DFT results

| Compound | Symmetry | Theory | Enthalpy of formation [eV per atom] |
|---|---|---|---|
| trigonal Cs₂PtBr₆ (cesium platinum bromide) | P3̄m1, trigonal | r2SCAN+rVV10 | -1.19 |